First-principles data

- PdSbSe (space group P213), r2SCAN structure: PBEsol ⟨vF⟩ 4.49 ×10⁵ m/s
- YNiGe₂ (space group Cmcm), r2SCAN-optimized geometry with lattice parameters a < c < b: PBEsol ⟨vF⟩ 6.03 ×10⁵ m/s